formula  case  method  remark  result
the reaction BCl3* → BCl2* + Cl* on Rh(211)  -  RPBE//rev-vdW-DF2  -  activation barrier from the adsorbed reactant 0.07 eV; energy of the transition state relative to the gas-phase reactant -0.56 eV
elementary step Ti(CH3CH(CH2)CH3)F3* → TiF3* + CH3CH(CH2)CH3* over γ-TiAl(110) with Al termination  -  RPBE//rev-vdW-DF2  -  activation barrier from the adsorbed reactant 1.01 eV
*CH3C(CH)OH → *CH2C(CH)OH + *H over Cu(111)  -  r²SCAN+rVV10//rev-vdW-DF2  the same calculation in rev-vdW-DF2 missed its lab check  activation barrier from the adsorbed reactant 1.25 eV
reaction cyclo[C(C)CCHC(CC)CHCH]* → CCHC(CC)CHCHCC* on Ru(0001) precovered with 9.8 O per nm²  supercell area of 1.02 nm²  RPBE//rev-vdW-DF2  the layer rearranges into a higher form than its reference, and a lower one may exist  activation barrier from the adsorbed reactant 1.25 eV
elementary step SiHOH* + * → OH* + SiH* on Mo(110)  -  rev-vdW-DF2  this method missed its lab check  activation barrier from the adsorbed reactant 0.64 eV
Br atom transfer from adsorbed Al(C2H5)Br to the Al-terminated Al3Ti(110) surface, leaving Al(C2H5)*  -  rev-vdW-DF2  this method missed its lab check; the top lies below the separated reactants or products  activation barrier from the adsorbed reactant 0.14 eV
the reaction MoO(NH)Cl* → MoO(NH)* + Cl* on Mo/N-terminated β-Mo2N(001)  -  optB88-vdW//rev-vdW-DF2  the same calculation in rev-vdW-DF2 missed its lab check; the program warned about an electronic state  activation barrier from the adsorbed reactant 0.29 eV
surface reaction NH2(a) → NH(a) + H(a) on Ir(111) at a pre-existing NH coverage of 5.8 nm⁻²  supercell area of 1.03 nm²  RPBE//rev-vdW-DF2  -  activation barrier from the adsorbed reactant 1.35 eV; reverse activation barrier from the separately adsorbed products 1.22 eV; energy of the transition state less that on the clean surface, both relative to the gas 0.90 eV
the reaction CH3C(CH2)CH3* → CH3C(CH2)CH2* + H* on Al/Ni-terminated NiAl(110)  -  optB88-vdW//rev-vdW-DF2  the same calculation in rev-vdW-DF2 missed its lab check  activation barrier from the adsorbed reactant 0.96 eV; energy of the transition state relative to the gas-phase reactant 0.39 eV
reaction cyclo[CH2CHCHCHCHCH]* → C6H6* + H* on Si-terminated hexagonal MoSi2(10-11)  -  r²SCAN+rVV10//rev-vdW-DF2  the same calculation in rev-vdW-DF2 missed its lab check  activation barrier from the adsorbed reactant 1.04 eV
cyclo[C(CH2CH3)(SiCl)CHCHCHCH]* → cyclo[C(CH2CH3)(Si)CHCHCHCH]* + Cl* on Ru/Si-terminated CsCl-type RuSi(110)  -  r²SCAN+rVV10//rev-vdW-DF2  the same calculation in rev-vdW-DF2 missed its lab check  activation barrier from the adsorbed reactant 1.06 eV
dissociation of adsorbed (CH3)3CNH2 into adsorbed (CH3)3CNH and H on the N/Ti-terminated TiN(100) surface  -  r²SCAN+rVV10//rev-vdW-DF2  the same calculation in rev-vdW-DF2 missed its lab check  activation barrier from the adsorbed reactant 1.03 eV; energy of the transition state relative to the gas-phase reactant -0.17 eV